{"formula": "Mg₂TiRh₄In", "sg": "P4/mmm, no. 123", "xc": "vdW-DF3-opt1", "electronic density of states near the Fermi level (within about 0.4 eV) [states/eV per atom]": 0.287}
{"formula": "MoSi2-type Ti₂Pd", "sg": "I4/mmm, no. 139", "xc": "DFT (LDA)", "electronic density of states near the Fermi level (within about 0.4 eV) [states/eV per atom]": 0.798}
{"formula": "Hf₄Ta₄MnRu₇", "sg": "P4̄3m, no. 215", "xc": "DFT-r2SCAN", "electronic density of states near the Fermi level (within about 0.4 eV) [states/eV per atom]": 0.718, "excess enthalpy over a mechanical mixture of Fm3̄m HfTaMn₂ and Fm3̄m HfTaRu₂ [meV/atom]": -27.15}
{"formula": "TiRhPdGa", "sg": "I4̄m2, no. 119", "case": "neutral Ti antisite on the Ga site, supercell of 32 atoms", "xc": "DFT-PBEsol", "remark": "doubtful: the average over energy may be far from the value at the Fermi level itself, and can even change the other way", "electronic density of states near the Fermi level (within about 0.4 eV) [states/eV per atom]": 0.560}